Calculated properties

compound	space group	system	method	remark	mean electron mass [m_e]	observed
HgPbTe2	R3m, rhombohedral	under biaxial strain of +3.6% in the (0001) plane	LDA	-	0.39	-
MoSeTe	R3m, rhombohedral	-	r²SCAN	-	0.50	-
Ag3LiO2	Ibam, orthorhombic	shear strain of +1.12% between the [010] and [001] directions	GGA-PBEsol	-	1.69	-
SnZnTe2	R3m	-	rev-vdW-DF2	-	0.32	-
beta-NaS	P6_3/mmc, hexagonal	under biaxial strain of +3% in the (11-20) plane	GGA-PBE	-	0.45	-
HfO6SnSr2	Fm-3m, cubic	-	revTPSS	-	0.33	-
GeN4SiSn	Pm, monoclinic	+1% [100] uniaxial strain	GGA-PBEsol	-	0.28	-
La4CdOS6	P63mc	-	r²SCAN	-	6.73	-
NaSe2Yb	R-3m, rhombohedral	-	r²SCAN	-	0.48	-
NaCl-type HK	-	-	GGA-PBE	-	0.52	-
O5TaV	P2_1/m, monoclinic	-	optB88-vdW	doubtful: the cell's symmetry or starting geometry may have kept it from a lower structure	1.59	-
YAl3O6	C2/m	-3.6% biaxial strain in the (001) plane, other dimensions held	GGA-PBE	-	0.41	-
ordered Hg0.5Zn0.5S	P3m1, trigonal	at p = 3 GPa	LDA	-	0.07	-
moganite (SiO2)	C2/c	-	GGA-PBEsol	-	0.50	SiO2 (amorphous): electron mass = 0.5 m_e (film, tunnelling effective mass, thermally grown thin oxide, Fowler-Nordheim tunnelling)
Cl2I2NaSb	P3m1, trigonal	-	PBE+D3(BJ)	-	0.93	-
Ga4TeSe2S	Cm	-	rev-vdW-DF2	-	0.18	-